DFT results

Zr2Si in I4/mcm, 0.2 at.% Si-rich
functional: RPBE + transition-state theory with r²SCAN vibrations
remark: the same calculation in r2SCAN missed its lab check on diffusion in compounds; a lower path may exist
Arrhenius activation energy at 300 °C of the net-transport (not tracer) diffusivity of Zr (in the basal plane): 4.30 eV
log10 of the net-transport (not tracer) diffusivity of Zr in cm²/s at 100 °C (in the basal plane): -59.2
log10 of the net-transport (not tracer) diffusivity of Zr in cm²/s at 300 °C (in the basal plane): -39.0
log10 of the net-transport (not tracer) diffusivity of Zr in cm²/s at 400 °C (in the basal plane): -33.4

ZrAl in Cmcm, 0.2 at.% excess Al
functional: r²SCAN + transition-state theory with r²SCAN vibrations
remark: this method missed its lab check on diffusion in compounds; a lower path may exist
Arrhenius activation energy at 300 °C of the net-transport (not tracer) diffusivity of Zr (along b): 4.09 eV
log10 of the net-transport (not tracer) diffusivity of Zr in cm²/s at 100 °C (along b): -58.8
log10 of the net-transport (not tracer) diffusivity of Zr in cm²/s at 300 °C (along b): -39.5
log10 of the net-transport (not tracer) diffusivity of Zr in cm²/s at 400 °C (along b): -34.1
prefactor of the net-transport (not tracer) diffusivity of Zr (along b): 0.0003 cm²/s
activation volume of the net-transport (not tracer) diffusivity of Zr (along b): 0.82 atomic volumes

ZrSi in Cmcm, stoichiometric composition
functional: r²SCAN + transition-state theory with r²SCAN vibrations
remark: this method missed its lab check on diffusion in compounds; a lower path may exist
Arrhenius activation energy at 300 °C of the net-transport (not tracer) diffusivity of Zr (along a): 5.62 eV
log10 of the net-transport (not tracer) diffusivity of Zr in cm²/s at 100 °C (along a): -76.0
log10 of the net-transport (not tracer) diffusivity of Zr in cm²/s at 300 °C (along a): -49.6
log10 of the net-transport (not tracer) diffusivity of Zr in cm²/s at 400 °C (along a): -42.2
prefactor of the net-transport (not tracer) diffusivity of Zr (along a): 0.7 cm²/s
activation volume of the net-transport (not tracer) diffusivity of Zr (along a): 1.22 atomic volumes

ZrSi2 in Cmcm, 0.2 at.% Zr-rich
functional: RPBE + transition-state theory with r²SCAN vibrations
remark: the same calculation in r2SCAN missed its lab check on diffusion in compounds; a lower path may exist
Arrhenius activation energy at 300 °C of the net-transport (not tracer) diffusivity of Zr (along a): 1.97 eV
log10 of the net-transport (not tracer) diffusivity of Zr in cm²/s at 100 °C (along a): -34.6
log10 of the net-transport (not tracer) diffusivity of Zr in cm²/s at 300 °C (along a): -25.4
log10 of the net-transport (not tracer) diffusivity of Zr in cm²/s at 400 °C (along a): -22.8

Al3Zr in I4/mmm, Al-rich by 0.2 at.%, D0_23 phase
functional: RPBE + transition-state theory with r²SCAN vibrations
remark: the same calculation in r2SCAN missed its lab check on diffusion in compounds; a lower path may exist
Arrhenius activation energy at 300 °C of the net-transport (not tracer) diffusivity of Zr (along c): 4.49 eV
log10 of the net-transport (not tracer) diffusivity of Zr in cm²/s at 100 °C (along c): -60.9
log10 of the net-transport (not tracer) diffusivity of Zr in cm²/s at 300 °C (along c): -39.7
log10 of the net-transport (not tracer) diffusivity of Zr in cm²/s at 400 °C (along c): -33.9